{"compound": "BaSb2S4", "space_group": "Cmcm", "method": "r2SCAN+rVV10", "elastic constant (C11) [GPa]": 108, "elastic constant (C12) [GPa]": 46.0, "elastic constant (C13) [GPa]": 38.0, "elastic constant (C22) [GPa]": 77.0, "elastic constant (C23) [GPa]": 55.5, "elastic constant (C33) [GPa]": 87.3}
{"compound": "tetragonal MgTiZn₂", "space_group": "P4/mmm", "method": "r2SCAN", "elastic constant (C11) [GPa]": 180, "elastic constant (C12) [GPa]": 2.6, "elastic constant (C13) [GPa]": 79.7, "elastic constant (C33) [GPa]": 111, "elastic constant (C44) [GPa]": 90.8, "elastic constant (C66) [GPa]": 38.4}
{"compound": "tetragonal FePd₆Sb", "space_group": "P4/mmm", "method": "r2SCAN", "elastic constant (C11) [GPa]": 232, "elastic constant (C12) [GPa]": 145, "elastic constant (C13) [GPa]": 147, "elastic constant (C33) [GPa]": 222, "elastic constant (C44) [GPa]": 75.9, "elastic constant (C66) [GPa]": 70.8}
{"compound": "orthorhombic AgNiSbS₃", "space_group": "P2₁2₁2₁", "method": "r2SCAN", "elastic constant (C11) [GPa]": 30.2, "elastic constant (C12) [GPa]": 26.5, "elastic constant (C13) [GPa]": 25.9, "elastic constant (C22) [GPa]": 78.6, "elastic constant (C23) [GPa]": 27.6, "elastic constant (C33) [GPa]": 50.5}
{"compound": "orthorhombic SmMnO₃", "space_group": "Pnma", "method": "r2SCAN+U", "elastic constant (C44) [GPa]": 90.4, "elastic constant (C55) [GPa]": 80.2, "elastic constant (C66) [GPa]": 97.0}
{"compound": "tetragonal SrPt₂Si₂", "space_group": "P4/nmm", "method": "r2SCAN", "elastic constant (C11) [GPa]": 196, "elastic constant (C12) [GPa]": 64.3, "elastic constant (C13) [GPa]": 107, "elastic constant (C33) [GPa]": 180, "elastic constant (C44) [GPa]": 66.7, "elastic constant (C66) [GPa]": 17.2}
{"compound": "Co2CrS4", "space_group": "Imma", "method": "r2SCAN", "elastic constant (C11) [GPa]": 169, "elastic constant (C12) [GPa]": 52.5, "elastic constant (C13) [GPa]": 68.6, "elastic constant (C22) [GPa]": 185, "elastic constant (C23) [GPa]": 67.2, "elastic constant (C33) [GPa]": 158}
{"compound": "C9H12LiNO3", "space_group": "P-1", "method": "r2SCAN+rVV10", "elastic constant (C44) [GPa]": 2.2, "elastic constant (C55) [GPa]": 10.4, "elastic constant (C66) [GPa]": 2.4, "elastic constant (C14) [GPa]": -1.4, "elastic constant (C15) [GPa]": -3.2, "elastic constant (C16) [GPa]": -0.2}
{"compound": "BaFe2(P2O7)F2", "space_group": "Pmmn", "method": "r2SCAN+U", "elastic constant (C44) [GPa]": 38.8, "elastic constant (C55) [GPa]": 36.7, "elastic constant (C66) [GPa]": 50.0}
{"compound": "monoclinic AgMnAs₂O₇", "space_group": "C2", "method": "r2SCAN+U", "elastic constant (C11) [GPa]": 204, "elastic constant (C12) [GPa]": 61.5, "elastic constant (C13) [GPa]": 86.6, "elastic constant (C22) [GPa]": 121, "elastic constant (C23) [GPa]": 83.0, "elastic constant (C33) [GPa]": 159}
{"compound": "triclinic MnGeO", "space_group": "P1", "method": "r2SCAN", "elastic constant (C45) [GPa]": -1.3, "elastic constant (C46) [GPa]": 0.5, "elastic constant (C56) [GPa]": 13.4}
{"compound": "NiGeTaO6", "space_group": "P42nm", "method": "r2SCAN+U", "elastic constant (C11) [GPa]": 260, "elastic constant (C12) [GPa]": 165, "elastic constant (C13) [GPa]": 163, "elastic constant (C33) [GPa]": 407, "elastic constant (C44) [GPa]": 109, "elastic constant (C66) [GPa]": 171}
{"compound": "tetragonal MgHfIr₂", "space_group": "P4/mmm", "method": "r2SCAN", "elastic constant (C11) [GPa]": 263, "elastic constant (C12) [GPa]": 197, "elastic constant (C13) [GPa]": 113, "elastic constant (C33) [GPa]": 304, "elastic constant (C44) [GPa]": 99.6, "elastic constant (C66) [GPa]": 118}
{"compound": "orthorhombic YRh₄Ge₂", "space_group": "Pnma", "method": "r2SCAN", "elastic constant (C44) [GPa]": 97.7, "elastic constant (C55) [GPa]": 46.4, "elastic constant (C66) [GPa]": 69.5}
{"compound": "orthorhombic Cs₂Ni₃S₄", "space_group": "Fmmm", "method": "r2SCAN", "elastic constant (C11) [GPa]": 77.5, "elastic constant (C12) [GPa]": 31.9, "elastic constant (C13) [GPa]": 13.1, "elastic constant (C22) [GPa]": 76.7, "elastic constant (C23) [GPa]": 10.3, "elastic constant (C33) [GPa]": 20.4}
{"compound": "monoclinic Sr₃Pt₄Ge₂", "space_group": "C2/m", "method": "r2SCAN", "elastic constant (C46) [GPa]": -6.5}
{"compound": "tetragonal Sc₉HfZr₂", "space_group": "P4/mmm", "method": "r2SCAN", "elastic constant (C11) [GPa]": 86.9, "elastic constant (C12) [GPa]": 45.2, "elastic constant (C13) [GPa]": 53.3, "elastic constant (C33) [GPa]": 83.7, "elastic constant (C44) [GPa]": 37.7, "elastic constant (C66) [GPa]": 44.7}
{"compound": "In2Se3", "space_group": "C2/m", "method": "r2SCAN+rVV10", "elastic constant (C44) [GPa]": 18.3, "elastic constant (C55) [GPa]": 28.6, "elastic constant (C66) [GPa]": 26.3, "elastic constant (C15) [GPa]": -0.5, "elastic constant (C25) [GPa]": 0.9, "elastic constant (C35) [GPa]": -0.6}
{"compound": "orthorhombic BaMnF₄", "space_group": "Cmc2₁", "method": "r2SCAN+U", "elastic constant (C44) [GPa]": 21.4, "elastic constant (C55) [GPa]": 36.5, "elastic constant (C66) [GPa]": 23.2}
{"compound": "orthorhombic Y₂Ni₂Ag₃", "space_group": "Cmmm", "method": "r2SCAN", "elastic constant (C44) [GPa]": 29.4, "elastic constant (C55) [GPa]": 53.3, "elastic constant (C66) [GPa]": 35.0}
{"compound": "monoclinic VMoAu", "space_group": "C2/m", "method": "r2SCAN", "elastic constant (C11) [GPa]": 282, "elastic constant (C12) [GPa]": 147, "elastic constant (C13) [GPa]": 109, "elastic constant (C22) [GPa]": 277, "elastic constant (C23) [GPa]": 111, "elastic constant (C33) [GPa]": 266}
{"compound": "Cu2PS5", "space_group": "P1", "method": "r2SCAN+rVV10", "elastic constant (C11) [GPa]": 53.4, "elastic constant (C12) [GPa]": 20.6, "elastic constant (C13) [GPa]": 24.0, "elastic constant (C22) [GPa]": 64.8, "elastic constant (C23) [GPa]": 15.1, "elastic constant (C33) [GPa]": 77.2}
{"compound": "tetragonal ZrTe", "space_group": "P4/nmm", "method": "r2SCAN+rVV10", "elastic constant (C11) [GPa]": 157, "elastic constant (C12) [GPa]": 75.6, "elastic constant (C13) [GPa]": 22.8, "elastic constant (C33) [GPa]": 43.5, "elastic constant (C44) [GPa]": 25.2, "elastic constant (C66) [GPa]": 93.1}
{"compound": "orthorhombic Ca₃MgZn", "space_group": "Cmcm", "method": "r2SCAN", "elastic constant (C44) [GPa]": 23.5, "elastic constant (C55) [GPa]": 12.6, "elastic constant (C66) [GPa]": 23.0}